Calculated properties

H on O's site in ZnInGaO4 [R3m] (ordered model, (1 Ga + 3 Zn)-coordinated O site, charge +1, no free-carrier scattering, 1e20 defects/cm³, averaged over directions) was studied in HSE06 (partly with r²SCAN force constants) + T-matrix and Boltzmann transport (remark: the same calculation in r2SCAN missed its lab check on dopants that give free carriers; the defect's scattering is probably a little low; the real, disordered material conducts heat much less well), where its lattice thermal conductivity κ<sub>L</sub> at 300 K for a boundary mean free path of 20 nm equals 5.05 W/m·K, its lattice thermal conductivity κ<sub>L</sub> at 300 K for a boundary mean free path of 100 nm equals 8.43 W/m·K and its lattice thermal conductivity κ<sub>L</sub> at 300 K for a boundary mean free path of 1000 nm equals 14.3 W/m·K.

Ca on In's site in zinc-blende InAs [F-43m] (charge -1, no free-carrier scattering) was studied in PBEsol (partly with r²SCAN force constants) + T-matrix and Boltzmann transport (remark: the same calculation in r2SCAN missed its lab check on dopants that give free carriers; the defect's scattering is probably a little low; the host's gap nearly or wholly closes in this functional), where its κ<sub>L</sub> at 300 K with 1 × 10¹⁷ defects/cm³ equals 20.7 W/m·K, its lattice component of the thermal conductivity at 300 K with 1 × 10¹⁸ defects per cm³ equals 20.1 W/m·K, its phonon thermal conductivity at 300 K and a defect density of 1 × 10¹⁹ cm⁻³ equals 16.4 W/m·K, its lattice thermal conductivity at 300 K for a defect concentration of 1 × 10²⁰ cm⁻³ equals 9.56 W/m·K and its phonon thermal conductivity at 300 K and a defect density of 1 × 10²¹ cm⁻³ equals 4.28 W/m·K.

The Na<sub>i</sub> defect in wurtzite aluminum nitride (charge +1, no free-carrier scattering, averaged over directions) was studied in HSE06 (partly with r²SCAN force constants) + T-matrix and Boltzmann transport (remark: the same calculation in r2SCAN missed its lab check on dopants that give free carriers; the defect's scattering is probably a little low), where its κ<sub>L</sub> at 300 K with 1 × 10¹⁷ defects/cm³ equals 340 W/m·K, its lattice component of the thermal conductivity at 300 K with 1 × 10¹⁸ defects per cm³ equals 337 W/m·K, its phonon thermal conductivity at 300 K and a defect density of 1 × 10¹⁹ cm⁻³ equals 313 W/m·K, its lattice thermal conductivity at 300 K for a defect concentration of 1 × 10²⁰ cm⁻³ equals 212 W/m·K and its phonon thermal conductivity at 300 K and a defect density of 1 × 10²¹ cm⁻³ equals 91.1 W/m·K.

Interstitial O in zinc-blende GaP [F-43m] (neutral, 1e20 defects/cm³) was studied in r²SCAN + T-matrix and Boltzmann transport (remark: this method missed its lab check; rough, as an atom is too loosely held to be harmonic), where its lattice thermal conductivity κ<sub>L</sub> at 300 K for a boundary mean free path of 20 nm equals 6.69 W/m·K, its lattice thermal conductivity κ<sub>L</sub> at 300 K for a boundary mean free path of 100 nm equals 15.3 W/m·K and its lattice thermal conductivity κ<sub>L</sub> at 300 K for a boundary mean free path of 1000 nm equals 31.9 W/m·K.

Interstitial Fe in C [Fd-3m] (charge -2, no free-carrier scattering, 1e20 defects/cm³) was studied in r²SCAN + T-matrix and Boltzmann transport (remark: this method missed its lab check on dopants that give free carriers), where its lattice thermal conductivity κ<sub>L</sub> at 300 K for a boundary mean free path of 20 nm equals 52.1 W/m·K, its lattice thermal conductivity κ<sub>L</sub> at 300 K for a boundary mean free path of 100 nm equals 111 W/m·K and its lattice thermal conductivity κ<sub>L</sub> at 300 K for a boundary mean free path of 1000 nm equals 183 W/m·K.

A vanadium atom occupying an indium lattice site in zinc-blende indium phosphide [F-43m] (neutral, 2 unpaired electrons, 1e20 defects/cm³) was studied in PBEsol (partly with r²SCAN force constants) + T-matrix and Boltzmann transport (remark: the same calculation in r2SCAN missed its lab check; leaves out scattering by the defect's spin or reorientation), where its lattice thermal conductivity at 300 K with defect scattering from the mass difference only equals 33.8 W/m·K and its κ<sub>lat</sub> at 300 K with the defect modeled as a pure force-constant perturbation equals 33.1 W/m·K.

The Ta<sub>Ga</sub> defect in zinc-blende gallium arsenide (neutral, 2 unpaired electrons) was studied in PBEsol (partly with r²SCAN force constants) + T-matrix and Boltzmann transport (remark: the same calculation in r2SCAN missed its lab check; leaves out scattering by the defect's spin or reorientation; from a small supercell, whose images affect the defect strongly), where its κ<sub>L</sub> at 300 K with 1 × 10¹⁷ defects/cm³ equals 35.9 W/m·K, its lattice component of the thermal conductivity at 300 K with 1 × 10¹⁸ defects per cm³ equals 35.4 W/m·K, its phonon thermal conductivity at 300 K and a defect density of 1 × 10¹⁹ cm⁻³ equals 31.8 W/m·K, its lattice thermal conductivity at 300 K for a defect concentration of 1 × 10²⁰ cm⁻³ equals 21.1 W/m·K and its phonon thermal conductivity at 300 K and a defect density of 1 × 10²¹ cm⁻³ equals 9.15 W/m·K.

V on Si's site in 4H-SiC [P63mc] (4H polytype, quasi-cubic (k) Si site, charge +1, no free-carrier scattering, 1e20 defects/cm³, averaged over directions) was studied in r²SCAN + T-matrix and Boltzmann transport (remark: this method missed its lab check on dopants that give free carriers; the defect's scattering is probably a little low), where its κ<sub>lat</sub> at 300 K with the defect modeled as a pure force-constant perturbation equals 317 W/m·K.

Interstitial Si in wurtzite GaN [P63mc] (charge +4, no free-carrier scattering, 1e20 defects/cm³, averaged over directions) was studied in r²SCAN + T-matrix and Boltzmann transport (remark: this method missed its lab check on dopants that give free carriers; the defect's scattering is probably a little low), where its lattice thermal conductivity at 300 K with defect scattering from force-constant changes only (defect mass neglected) equals 78.9 W/m·K.

Within r²SCAN + T-matrix and Boltzmann transport, the S<sub>As</sub> defect in zinc-blende aluminum arsenide (charge +1, no free-carrier scattering) (remark: this method missed its lab check on dopants that give free carriers; the defect's scattering is probably a little low) is found to have a κ<sub>L</sub> at 300 K with 1 × 10¹⁷ defects/cm³ of 100 W/m·K, a lattice component of the thermal conductivity at 300 K with 1 × 10¹⁸ defects per cm³ of 99.4 W/m·K, a phonon thermal conductivity at 300 K and a defect density of 1 × 10¹⁹ cm⁻³ of 91.4 W/m·K, a lattice thermal conductivity at 300 K for a defect concentration of 1 × 10²⁰ cm⁻³ of 61.6 W/m·K and a phonon thermal conductivity at 300 K and a defect density of 1 × 10²¹ cm⁻³ of 27.1 W/m·K.

The Ge<sub>Al</sub> defect in corundum (aluminum oxide) (charge -3, Ge relaxed off the site, no free-carrier scattering, 1e20 defects/cm³, averaged over directions) was studied in PBEsol (partly with r²SCAN force constants) + T-matrix and Boltzmann transport (remark: the same calculation in r2SCAN missed its lab check on dopants that give free carriers; may not be converged in the phonon mesh), where its lattice thermal conductivity at 300 K with defect scattering from the mass difference only equals 31.6 W/m·K.

The In<sub>Sn</sub> defect in cassiterite (tin dioxide) (charge -1, no free-carrier scattering, 1e20 defects/cm³, averaged over directions) was studied in HSE06 (partly with r²SCAN force constants) + T-matrix and Boltzmann transport (remark: the same calculation in r2SCAN missed its lab check on dopants that give free carriers), where its lattice thermal conductivity at 300 K with defect scattering from the mass difference only equals 47.7 W/m·K.

Within HSE06 (partly with r²SCAN force constants) + T-matrix and Boltzmann transport, the Sb<sub>Si</sub> defect in beta-silicon nitride (charge -1, Sb relaxed off the site, like an interstitial beside a vacancy, no free-carrier scattering, averaged over directions) (remark: the same calculation in r2SCAN missed its lab check on dopants that give free carriers; the defect's scattering is probably a little low; this method makes the pure crystal's conductivity far too high) is found to have a κ<sub>L</sub> at 300 K with 1 × 10¹⁷ defects/cm³ of 203 W/m·K, a lattice component of the thermal conductivity at 300 K with 1 × 10¹⁸ defects per cm³ of 194 W/m·K, a phonon thermal conductivity at 300 K and a defect density of 1 × 10¹⁹ cm⁻³ of 149 W/m·K and a lattice thermal conductivity at 300 K for a defect concentration of 1 × 10²⁰ cm⁻³ of 64.0 W/m·K.

The Au<sub>Mg</sub> defect in magnesium oxide [Fm-3m] (charge -1, no free-carrier scattering, 1e20 defects/cm³) was studied in r²SCAN + T-matrix and Boltzmann transport (remark: this method missed its lab check on dopants that give free carriers; may not be converged in the phonon mesh), where its lattice thermal conductivity at 300 K with defect scattering from the mass difference only equals 41.5 W/m·K.

Nb on Si's site in zinc-blende GeSi [F-43m] (ordered model, charge -1, 2 unpaired electrons, no free-carrier scattering, 1e20 defects/cm³) was studied in PBEsol (partly with r²SCAN force constants) + T-matrix and Boltzmann transport (remark: the same calculation in r2SCAN missed its lab check on dopants that give free carriers; leaves out scattering by the defect's spin or reorientation; from a small supercell, whose images affect the defect strongly; the real, disordered material conducts heat much less well), where its lattice thermal conductivity κ<sub>L</sub> at 300 K for a boundary mean free path of 20 nm equals 6.68 W/m·K, its lattice thermal conductivity κ<sub>L</sub> at 300 K for a boundary mean free path of 100 nm equals 12.5 W/m·K and its lattice thermal conductivity κ<sub>L</sub> at 300 K for a boundary mean free path of 1000 nm equals 20.4 W/m·K.

Within r²SCAN + T-matrix and Boltzmann transport, the Sb<sub>B</sub> defect in c-boron arsenide (charge +1, 1 unpaired electron, no free-carrier scattering) (remark: this method missed its lab check on dopants that give free carriers; leaves out scattering by the defect's spin or reorientation; rough, as it's largely extrapolated to long waves) is found to have a phonon thermal conductivity at 300 K and a defect density of 1 × 10²¹ cm⁻³ of 26.5 W/m·K.

Within r²SCAN + T-matrix and Boltzmann transport, Ge on Ga's site in alpha-Ga2O3 [R-3c] (charge +1, no free-carrier scattering, 1e20 defects/cm³, averaged over directions) (remark: this method missed its lab check on dopants that give free carriers; the defect's scattering is probably a little low) is found to have a κ<sub>lat</sub> at 300 K with the defect modeled as a pure force-constant perturbation of 16.1 W/m·K.

Within PBEsol (partly with r²SCAN force constants) + T-matrix and Boltzmann transport, the Sn<sub>Ga</sub> defect in gallium antimonide-I (charge +1, no free-carrier scattering) (remark: the same calculation in r2SCAN missed its lab check on dopants that give free carriers; the defect's scattering is probably a little low; the host's gap nearly or wholly closes in this functional) is found to have a κ<sub>L</sub> at 300 K with 1 × 10¹⁷ defects/cm³ of 29.9 W/m·K, a lattice component of the thermal conductivity at 300 K with 1 × 10¹⁸ defects per cm³ of 29.8 W/m·K, a phonon thermal conductivity at 300 K and a defect density of 1 × 10¹⁹ cm⁻³ of 29.0 W/m·K, a lattice thermal conductivity at 300 K for a defect concentration of 1 × 10²⁰ cm⁻³ of 23.6 W/m·K and a phonon thermal conductivity at 300 K and a defect density of 1 × 10²¹ cm⁻³ of 12.9 W/m·K.

The Be<sub>In</sub> defect in bixbyite indium(III) oxide [Ia-3] (C2-symmetric In site, charge -1, Be relaxed off the site, no free-carrier scattering, 1e20 defects/cm³) was studied in r²SCAN + T-matrix and Boltzmann transport (remark: this method missed its lab check on dopants that give free carriers; the defect's scattering is probably a little low), where its lattice thermal conductivity κ<sub>L</sub> at 300 K for a boundary mean free path of 20 nm equals 3.35 W/m·K, its lattice thermal conductivity κ<sub>L</sub> at 300 K for a boundary mean free path of 100 nm equals 5.41 W/m·K and its lattice thermal conductivity κ<sub>L</sub> at 300 K for a boundary mean free path of 1000 nm equals 8.98 W/m·K.

Within r²SCAN + T-matrix and Boltzmann transport, the Na<sub>B</sub> defect in c-boron nitride (charge -2, no free-carrier scattering, 1e20 defects/cm³) (remark: this method missed its lab check on dopants that give free carriers; the defect's scattering is probably a little low) is found to have a κ<sub>lat</sub> at 300 K with the defect modeled as a pure force-constant perturbation of 352 W/m·K.

The O<sub>i</sub> defect in zinc-blende aluminum phosphide [F-43m] (neutral, 1e20 defects/cm³) was studied in r²SCAN + T-matrix and Boltzmann transport (remark: this method missed its lab check; may not be converged in the phonon mesh; rough, as an atom is too loosely held to be harmonic; its structure depends on the supercell's size), where its lattice thermal conductivity κ<sub>L</sub> at 300 K for a boundary mean free path of 20 nm equals 12.1 W/m·K, its lattice thermal conductivity κ<sub>L</sub> at 300 K for a boundary mean free path of 100 nm equals 26.0 W/m·K and its lattice thermal conductivity κ<sub>L</sub> at 300 K for a boundary mean free path of 1000 nm equals 44.8 W/m·K.

Within PBEsol (partly with r²SCAN force constants) + T-matrix and Boltzmann transport, the F<sub>O</sub> defect in monoclinic zirconium dioxide [P2<sub>1</sub>/c] (threefold O site, charge +1, no free-carrier scattering, 1e20 defects/cm³, averaged over directions) (remark: the same calculation in r2SCAN missed its lab check on dopants that give free carriers; the host's anharmonic force constants fit less well than usual) is found to have a lattice thermal conductivity at 300 K with defect scattering from the mass difference only of 10.7 W/m·K.

The Y<sub>Zn</sub> defect in wurtzite zinc oxide [P6<sub>3</sub>mc] (charge +1, no free-carrier scattering, 1e20 defects/cm³, averaged over directions) was studied in HSE06 (partly with r²SCAN force constants) + T-matrix and Boltzmann transport (remark: the same calculation in r2SCAN missed its lab check on dopants that give free carriers; the defect's scattering is probably a little low), where its lattice thermal conductivity κ<sub>L</sub> at 300 K for a boundary mean free path of 20 nm equals 9.56 W/m·K, its lattice thermal conductivity κ<sub>L</sub> at 300 K for a boundary mean free path of 100 nm equals 17.2 W/m·K and its lattice thermal conductivity κ<sub>L</sub> at 300 K for a boundary mean free path of 1000 nm equals 26.2 W/m·K.

The Pt<sub>Si</sub> defect in diamond cubic silicon [Fd-3m] (neutral, 1e20 defects/cm³) was studied in r²SCAN + T-matrix and Boltzmann transport (remark: this method missed its lab check; rough, as its electronic state depends on the k-points; rough, as an atom is too loosely held to be harmonic), where its lattice thermal conductivity κ<sub>L</sub> at 300 K for a boundary mean free path of 20 nm equals 11.7 W/m·K, its lattice thermal conductivity κ<sub>L</sub> at 300 K for a boundary mean free path of 100 nm equals 19.5 W/m·K and its lattice thermal conductivity κ<sub>L</sub> at 300 K for a boundary mean free path of 1000 nm equals 24.1 W/m·K.

The Si<sub>Be</sub> defect in wurtzite beryllium oxide (charge +2, no free-carrier scattering, averaged over directions) was studied in HSE06 (partly with r²SCAN force constants) + T-matrix and Boltzmann transport (remark: the same calculation in r2SCAN missed its lab check on dopants that give free carriers; the defect's scattering is probably a little low), where its κ<sub>L</sub> at 300 K with 1 × 10¹⁷ defects/cm³ equals 382 W/m·K, its lattice component of the thermal conductivity at 300 K with 1 × 10¹⁸ defects per cm³ equals 378 W/m·K, its phonon thermal conductivity at 300 K and a defect density of 1 × 10¹⁹ cm⁻³ equals 341 W/m·K, its lattice thermal conductivity at 300 K for a defect concentration of 1 × 10²⁰ cm⁻³ equals 203 W/m·K and its phonon thermal conductivity at 300 K and a defect density of 1 × 10²¹ cm⁻³ equals 81.7 W/m·K.

Within PBEsol (partly with r²SCAN force constants) + T-matrix and Boltzmann transport, the nitrogen monovacancy (V_N) in wurtzite indium nitride [P6<sub>3</sub>mc] (charge +3, no free-carrier scattering, 1e20 defects/cm³, averaged over directions) (remark: the same calculation in r2SCAN missed its lab check on dopants that give free carriers; the defect's scattering is probably a little low; the host's gap nearly or wholly closes in this functional; a lower structure may have been missed; this charge state may not be the stable one) is found to have a lattice thermal conductivity κ<sub>L</sub> at 300 K for a boundary mean free path of 20 nm of 8.08 W/m·K, a lattice thermal conductivity κ<sub>L</sub> at 300 K for a boundary mean free path of 100 nm of 15.5 W/m·K and a lattice thermal conductivity κ<sub>L</sub> at 300 K for a boundary mean free path of 1000 nm of 25.0 W/m·K.